* gaseous CF3COOH, name: trifluoroacetic acid: binary-encounter-Bethe (BEB) theory on G0W0 levels//ωB97X-D3(BJ) (remark: not checked against measurements) total electron-impact ionization cross section at 15 eV 0.211 Å², total electron-impact ionization cross section at 20 eV 1.34 Å², total electron-impact ionization cross section at 30 eV 4.20 Å², total electron-impact ionization cross section at 50 eV 7.53 Å², total electron-impact ionization cross section at 70 eV 8.95 Å², total electron-impact ionization cross section at 100 eV 9.59 Å²
* Si–Si bond cleavage by aqueous NH₂O⁻ at the (100)-like SiH(OH)-Si edge site of the H-terminated Si10 cage cluster, 3 further explicit waters, etchant at 1 mol/L, associative path: LC-ωPBE-D3(BJ)/SMD//B3LYP-D4 (remark: this method missed its lab check) activation free energy at 25 °C (largest rise from the reactants or any earlier minimum) 41.5 kJ/mol, decadic logarithm of the Eyring–Polanyi rate per bond in s⁻¹ at 25 °C with etchant at 1 mol dm⁻³ 5.5
* MoSi2 (P6222), C40 structure, in tension along [0001], other stresses relaxed: r²SCAN (remark: treated as a metal, though r2SCAN gives it a small gap; past the first instability in r2SCAN) volume change at 15% tensile strain 9.0 %, volume change at 17.5% tensile strain 10.9 %, volume change at 20% tensile strain 12.8 %, volume change at 22.5% tensile strain 14.8 %, volume change at 25% tensile strain 16.8 %, volume change at 27.5% tensile strain 18.8 %
* ZnO (P63mc) with Ge on 2.78% of the Zn sites (1.2×10²¹ cm⁻³), periodic array of neutral dopants, at the undoped r2SCAN lattice, site symmetry 3m, no spin-orbit coupling: HSE06 on r2SCAN geometries (remark: not checked against measurements; another form is close in energy, and other methods may prefer it) M_rms·V_cell for dopant scattering of electrons (q = 0.60 Å⁻¹, states 1.05 eV from Ec) 150 eV Å³
* β-Si3N4(10-10) with 4.5 NH2 and 4.5 NH per nm², band of the rock of CH3 bonded to N (the 2nd highest in wavenumber of 3 such; 3 modes per cell) at the reacting site after the step N-H* + Hf(NMe2)4 → N-Hf(NMe2)3* + HNMe2, 1.3 nm² cell: r2SCAN+rVV10 (remark: such values missed their lab check in r2SCAN+rVV10; the product may have lower forms) harmonic band position averaged over modes with intensities as weights 1148 cm⁻¹, vibrational wavenumber in the harmonic approximation with hydrogen exchanged for deuterium 922 cm⁻¹
* threefold-coordinated Si atom bonded to two Si and one O, close to the Al₂O₃/Si(001) interface, 0.6 Å into the Si from interface 2, the lower (001) face of Si against Al2O3, total charge 0, reaction: Si-H + HF → Si-F + H2: RPBE (remark: one path at one site in one model; not checked against measurements) energy of the reaction's starting structure, taking the isolated uncharged passivated site plus HF in vacuum as zero 0.63 eV, energy of the final state with respect to the neutral passivated site alone and a free HF molecule -0.47 eV, reaction energy for infinitely separated reactants and products -1.08 eV
* amorphous In-Ga oxide (In:Ga = 2:1), In atom (with a share of the trapped electrons; neighbours O at 2.12, 2.23, 2.28 and 2.43 Å; nearest metal Ga at 2.96 Å; 1.72 Å from the defect) at an O vacancy (charge 0; the missing O was bonded to 2 In and 1 Ga; nearest metals In at 1.7 Å, Ga at 1.9 Å, In at 2.4 Å, In at 3.4 Å and In at 3.4 Å): HSE06 ΔSCF on r2SCAN geometries (remark: not checked against measurements; a learned potential made the glass; it may ionize in a larger cell) ΔBE(In 3d) relative to the In mean in the defect-free film -0.73 eV
* SiH3N(CH3)2 adsorbed on Si-terminated CoSi2(111) precovered with 2.7 Me-amd per nm², 1.49 nm² cell, Me-amd: N,N'-dimethylacetamidinate: r2SCAN+rVV10//rev-vdW-DF2 (remark: the same calculation in rev-vdW-DF2 missed its lab check on clean surfaces; an adsorbed state may be short-lived; the layer has a lower arrangement that the search missed) chemisorption or physisorption energy (negative if bound) -0.47 eV
* aqueous [Hf(C₃H₂O₄)₂(OH)(H₂O)₂]⁻ ion, pentagonal bipyramidal, singlet, ligand bound by 4 carboxyl O; ligand, in any protonation state: malonate: ωB97M-V/SMD//B3LYP-D4 with no outer waters IAO charge on Hf 1.70 e, mean intrinsic atomic orbital charge per malonate ligand -1.32 e, IAO charge per coordinated H2O (avg.) 0.20 e, OH ligand charge (IAO) -0.44 e, most positive IAO partial charge among the hydrogen atoms 0.438 e
* AlAs(110) surface without adsorbates, reaction Te (adatom) + As (top layer) → Te (top layer) + As (adatom) (an adatom's exchange into the top layer), 1.36 nm² cell: RPBE//r2SCAN+rVV10 (remark: not checked against measurements) ΔrE 0.15 eV, reaction energy to the product, at the best site found 0.09 eV
* Al(iPr-amd)(C2H5)2 adsorbed on Al/Cu-terminated η2-CuAl(001) (axes b < c < a), iPr-amd: N,N'-diisopropylacetamidinate: detailed balance with unit sticking on rev-vdW-DF2 (remark: this method missed its lab check on binding energies; some starts fell apart, so it may be short-lived) log₁₀ of the desorption rate coefficient in s⁻¹ at 200 °C 9.7, log₁₀ of the desorption rate coefficient in s⁻¹ at 300 °C 11.9, log₁₀ of the desorption rate coefficient in s⁻¹ at 400 °C 13.5
* 4H-SiC, Rh atom occupying a C lattice site, 4H polytype, quasi-cubic (k) C site, charge -1, Rh relaxed off the site, no free-carrier scattering, averaged over directions: r2SCAN + T-matrix and Boltzmann transport (remark: this method missed its lab check on dopants that give free carriers; the defect's scattering is probably a little low) defect concentration at which κ_latt(300 K) is 10% below its defect-free value 1.2e+18 per cm³, defect concentration at which κ_latt(300 K) is 50% below its defect-free value 3.3e+19 per cm³
* amorphous In-Ga-Zn oxide (In:Ga:Zn = 3:2:1), In atom (bonded to 6 O at 2.12 to 2.64 Å), defect-free, quenched sample 8: r²SCAN (remark: such values missed their lab check, which had only other elements; a learned potential made the glass) ¹¹⁵In C_Q 208 MHz, EFG asymmetry parameter η 0.34
* γ-polytype InSe (R3m) where Sn occupies 3.12% of the In sites, dopant density 5.3 × 10²⁰ cm⁻³, bulk layered crystal, periodic array of neutral dopants, site beside 3 Se and 1 In (in its layer's upper half, along z), at the undoped r2SCAN+rVV10 lattice, site symmetry m: r2SCAN+rVV10 (remark: not checked against measurements; another form is close in energy, and other methods may prefer it) average Sn nearest-neighbor distance 2.766 Å, shortest distance from Sn to an atom in its first coordination shell 2.676 Å, length of the longest bond between tin and its nearest neighbours 2.963 Å, Sn offset from the regular lattice position 0.25 Å, spin magnetic moment per dopant atom 0.99 μB, mean nearest-neighbour distance at the substitution site in the pristine host 2.680 Å
* CH₃CH₂CH₃* → CH₃CH₂CH₂* + H* over the clean Al-terminated D023-ZrAl₃(110) surface: harmonic transition-state theory on RPBE//rev-vdW-DF2 (remark: the reactant is unbound in this method, so this means little) log10(k1/s⁻¹), forward step, T = 200 °C -3.1, log10(k1/s⁻¹), forward step, T = 300 °C -0.5, log10(k1/s⁻¹), forward step, T = 400 °C 1.3
* neutral complex [In(C₄H₄O₆)(OH)(H₂O)₄] in water, octahedral, singlet, ligand bound by 1 carboxyl O, protonated at alcohol O ×2; ligand, in any protonation state: L-tartrate: ωB97M-V/SMD//B3LYP-D4 with no outer waters In–O(carboxy) WBI 0.37, Wiberg index for the indium–hydroxide bond 0.60, smallest WBI between In and a coordinated water molecule 0.27, largest Wiberg index between indium and any aqua ligand 0.30
* hexagonal V₂AlC (P6₃/mmc, No. 194), Geᵢ migration: optB86b-vdW on r2SCAN geometries (remark: not checked against measurements) Em in the (001) plane 0.17 eV, Em (3D), upper bound 5.47 eV, transition-state solution energy of Ge, highest saddle, vs. elemental bulk Ge 3.49 eV
* monoclinic ZrO₂ (P2₁/c, No. 14), W atom occupying a Zr lattice site, charge +1, spin 1/2, about C1 symmetry, nucleus: W with 7 O at 1.91 to 2.24 Å, part of the defect and with the most spin: DD-PBE0 on HSE06 geometries (remark: transition-metal guests' couplings missed their lab check; much of the isotropic part may be the PAW potential's error; the PAW potential made test molecules' isotropic parts too large; the orbital term is left out, and may be large; the isotropic part lacks core polarization) ¹⁸³W isotropic hyperfine coupling constant -188 MHz
* cubic Si (Fd-3m, No. 227), Si-site Fe at a full 60° dislocation, Burgers vector 1/2⟨110⟩, line along ⟨110⟩, glide plane (111), core structure: glide set, with a 5/7 ring and its core atoms paired along the line, one defect per 15.4 Å of line: r²SCAN (remark: this method missed its lab check; the clean dislocation would itself be charged) defect–dislocation binding energy at midgap EF, q = 0 at the core and q = -1 in the bulk, positive for attraction 1.54 eV
* amorphous Ga-Zn mixed oxide with a molar Ga-to-Zn ratio of 2:1, O atom (bonded to 2 Ga and 1 Zn at 1.82 to 1.98 Å) (the lower in coupling of 2 such), defect-free, quenched sample 8: r²SCAN (remark: such values missed their lab check; a learned potential made the glass) ¹⁷O quadrupolar coupling constant C_Q 5.29 MHz, EFG asymmetry parameter η 0.21
* zinc-blende InP, As atom occupying an In lattice site, charge +1, spin 1/2, about Td symmetry, nucleus: P with 4 In at 2.56 to 2.57 Å, 4.23 Å from the atom with the most spin, mean of 12 alike: DD-PBE0 on HSE06 geometries Voronoi atomic spin population ρ 0.011 electrons
* half-monolayer (2×1) phase of O in triply coordinated sites on Mo(110), N atom (bonded to 2 C and Ti; one of 2 alike) of intact adsorbed Ti(NMe2)4, coverage 0.89 per nm²: PBEsol ΔSCF on r2SCAN+rVV10 geometries (remark: its lab check passed, but had no case like this; at best metastable, as a reacted form is lower) N 1s binding energy (referenced to the Fermi level, calibrated to one measured line) 397.99 eV
* bilayer of H-WSTe (S-W-Te from the bottom) in AbA BaB stacking, sites lettered from the bottom, anions in capitals: r2SCAN+rVV10 (remark: not checked against measurements; rough, as the gap is nearly or fully closed) electrostatic potential step Δφ across the slab (vacuum above minus below) 2724.5 mV, 2D electron density lost by the bottom layer to the top layer 5.80 ×10¹² cm⁻²
* P dopant on the N sublattice at the (21-30)-plane 180° domain wall in wurtzite GaN, an IDB* with a kink every 2½ cells, whose step moves those kinks, charge 0, one defect per 87 Å² of wall: r2SCAN on r2SCAN+rVV10 geometries (remark: not checked against measurements) barrier to the wall stepping through the defect in the more favorable direction 0.992 eV, Ea for the wall step through the defect, harder direction 0.999 eV, maximum cumulative energy rise as the domain wall passes the defect, easier direction 1.294 eV, overall activation energy for the domain wall to cross the defect, harder direction 1.323 eV, Eb of the pristine domain wall (same wall area) 1.135 eV
* monoclinic HfO₂ (P2₁/c, No. 14), Si atom occupying a Hf lattice site neighboring a S atom occupying an O lattice site, charge -1, spin 1/2, on the O site with 4 Hf at a mean 2.20 Å, about C1 symmetry, nucleus: O with 3 Hf at 2.08 to 2.15 Å, 2.72 Å from the atom with the most spin: HSE06 (remark: this charge is never the stable one) ¹⁷O A_iso -35.9 MHz, axial component of the ¹⁷O hyperfine tensor, (A∥ − A_iso)/2 -3.20 MHz, ¹⁷O quadrupolar coupling constant CQ 0.95 MHz, EFG asymmetry parameter η 0.27, Voronoi atomic spin population ρ 0.044 electrons, site-projected net spin of s character (PAW sphere) 0.004 electrons
* a-In–Ga–Zn–O with cation ratio In:Ga:Zn = 2:1:1, O atom (bonded to 3 In and 1 Zn; 3.07 Å from the defect) at an O vacancy holding two H (charge 0; as two H on metals; the missing O was bonded to 3 In; nearest metals In at 1.9 Å, In at 2.1 Å, In at 2.3 Å, In at 3.1 Å and Ga at 3.4 Å): r²SCAN (remark: not checked against measurements; a learned potential made the glass; with the core hole its sign may differ) initial-state oxygen 1s core-electron binding energy minus its mean value in the film without defects -0.36 eV, ΔEB(O 1s, initial state) with respect to the same site in the defect-free cell -0.19 eV
* gas-phase ligand exchange Mo((CH3)3CN)2Cl2 + SiH3N(CH3)2 → Mo((CH3)3CN)2(N(CH3)2)Cl + SiH3Cl: ωB97X-D3(BJ) first reactant's reacting Mo–Cl bond length 2.29 Å, first-reactant Mayer bond order for the Mo–Cl bond that undergoes reaction 0.93, Mo partial charge in the first reactant (Hirshfeld scheme) 0.70 e, d(Si–N) of the reacting bond in the second reactant 1.72 Å, Mayer bond order in reactant 2 of the Si–N bond involved in the reaction 1.11, net atomic charge of Si in the second reactant from Hirshfeld analysis 0.34 e
* wurtzite AlN, N vacancy neighboring a S atom occupying a N lattice site, charge +1, spin 1/2, about C1 symmetry, nucleus: N with 4 Al at 1.87 to 1.89 Å, 3.27 Å from the atom with the most spin, mean of 2 alike: DD-PBE0 on HSE06 geometries isotropic ¹⁴N hfcc 15.5 MHz, ¹⁴N anisotropic hyperfine constant b (A∥ = a + 2b) 2.14 MHz, ¹⁴N nuclear quadrupole coupling constant -0.17 MHz, Voronoi atomic spin population ρ 0.045 electrons
* α-Al₂O₃(0001) (hydroxylated, bridging OH: 15.3 nm⁻²), band of the bend of CH bonded to two C (mixed with the skeletal bend at C bonded to two C and Si; the 8th highest in wavenumber of 9 such; one mode per cell) at the reacting site after the step O-H* + SiPh(OMe)3 → O-SiPh(OMe)2* + MeOH, 1.4 nm² cell: PBEsol (remark: not checked against measurements; the product may have lower forms) IIR per cell (E ⊥ surface) 17 km/mol
* interstitial F at the coincidence interface of IrAl(110) with O-terminated α-quartz SiO2(0001), most stable site, one solute atom per 1.27 nm², matched at 10:6 surface cells, rotated by 0°, SiO2 strained by 1.4% and -0.6%: r²SCAN (remark: an idealized interface, with no sites tried inside the SiO2; the partner has distorted; the host has moments that may be an artifact) nearest Al neighbour distance from the F solute 1.78 Å, Bader charge of solute F -0.96 e, F solute Voronoi volume 15.3 Å^3
* clean (010) surface of β-Ga₂O₃, Ta atom (in Cl4Ta; bonded to 4 Cl, and to 2 O of the surface) of reacted TaCl5 (split into Cl4Ta (on Ga and O) and Cl (on Ga)), coverage 0.73 per nm²: HSE06 ΔSCF on r2SCAN+rVV10 geometries (remark: its lab check passed, but had no case like this; the surface is metastable, as it has a lower form; its calibration, in a metal, may not carry over; other products may be lower; less sure, as electrons probably drifted into a level that the hole pulls down; less sure for a transition metal in a compound) Ta 4f7/2 binding energy (referenced to the vacuum level of the adsorbate-free surface, calibrated to one measured line) 32.54 eV
* amorphous In₂O₃, O atom (bonded to 3 In; 2.83 Å from the defect) at an O vacancy (charge 0; the missing O was bonded to 4 In; nearest metals In at 1.9 Å, In at 2.0 Å, In at 2.4 Å, In at 2.5 Å and In at 3.6 Å): HSE06 on r2SCAN geometries (remark: such values missed their lab check; a learned potential made the glass; it may ionize in a larger cell) ¹⁷O quadrupolar coupling constant C_Q 5.70 MHz